unpassivated, adsorbate-free Si(001) surface, 2×1, reaction AsH3(g) → AsH2* + H* (dissociative adsorption; AsH2 goes to the Si atom and H to the Ge atom) at the two atoms of one dimer (bare Si and bare Ge), slab model with a 2.36 nm² lateral cell | transition-state theory on rev-vdW-DF2//r2SCAN+rVV10 (remark: r2SCAN+rVV10 missed its lab check on barriers) | base-10 logarithm of the per-site rate (s⁻¹, per free site) of barrier crossing from the gas at 1 Torr and 400 °C: 3.4 | base-10 logarithm of the per-site rate (s⁻¹, per free site) of barrier crossing from the gas at 1 Torr and 600 °C: 3.2 | base-10 logarithm of the per-site rate (s⁻¹, per free site) of barrier crossing from the gas at 1 Torr and 800 °C: 3.1 | base-10 logarithm of the per-site rate (s⁻¹, per free site) of barrier crossing from the gas at 1 Torr and 1000 °C: 3.1 | log k (base 10, s⁻¹) referenced to the adsorbed state, T = 400 °C: 7.8 | log k (base 10, s⁻¹) referenced to the adsorbed state, T = 600 °C: 8.9
amorphous SiO2 surface with an OH density of 4.1 nm⁻², reaction OH* + EtSH → SEt* + H2O (surface group's replacement), slab model with a 1.45 nm² lateral cell | transition-state theory on ωB97M-V//r2SCAN+rVV10 with a CCSD(T) cluster correction (remark: not checked against measurements; one patch of a glass that a learned potential made) | base-10 logarithm of the per-site rate (s⁻¹, per free site) of barrier crossing from the gas at 1 Torr and 100 °C: -18.7 | base-10 logarithm of the per-site rate (s⁻¹, per free site) of barrier crossing from the gas at 1 Torr and 200 °C: -14.7 | base-10 logarithm of the per-site rate (s⁻¹, per free site) of barrier crossing from the gas at 1 Torr and 300 °C: -12.0 | base-10 logarithm of the per-site rate (s⁻¹, per free site) of barrier crossing from the gas at 1 Torr and 400 °C: -10.2 | log k (base 10, s⁻¹) referenced to the adsorbed state, T = 100 °C: -16.1 | log k (base 10, s⁻¹) referenced to the adsorbed state, T = 200 °C: -10.3
Si(100)-(2×1):H with one H on each dimer atom, etch step (*Si)2(*SiH)SiCl + Cl2(g) → (*Si)2SiCl2 + *SiHCl (Cl2 breaking the Si-Si dimer bond), periodic surface cell, 1.18 nm² in area | transition-state theory on RPBE//r2SCAN+rVV10 (remark: r2SCAN+rVV10 missed its lab check on barriers; a lower path may exist) | log10 of the rate per empty site in s⁻¹ for gas-phase reactant at 1 Torr crossing the barrier at 25 °C: -8.8 | log10 of the rate per empty site in s⁻¹ for gas-phase reactant at 1 Torr crossing the barrier at 250 °C: -3.8 | log10 of the rate per empty site in s⁻¹ for gas-phase reactant at 1 Torr crossing the barrier at 600 °C: -1.0
β-Si3N4(0001) surface with 6.0 NH2/nm² and 6.0 NH/nm², reaction N-H* + SiMe3Cl → N-SiMe3* + HCl (first ligand exchange), slab model with a 1.50 nm² lateral cell | transition-state theory on HSE06-D3(BJ)//r2SCAN+rVV10 (remark: r2SCAN+rVV10 missed its lab check on barriers) | base-10 logarithm of the per-site rate (s⁻¹, per free site) of barrier crossing from the gas at 1 Torr and 100 °C: -7.1 | base-10 logarithm of the per-site rate (s⁻¹, per free site) of barrier crossing from the gas at 1 Torr and 200 °C: -5.8 | base-10 logarithm of the per-site rate (s⁻¹, per free site) of barrier crossing from the gas at 1 Torr and 300 °C: -4.9 | base-10 logarithm of the per-site rate (s⁻¹, per free site) of barrier crossing from the gas at 1 Torr and 400 °C: -4.2 | log k (base 10, s⁻¹) referenced to the adsorbed state, T = 100 °C: -1.6 | log k (base 10, s⁻¹) referenced to the adsorbed state, T = 200 °C: 1.0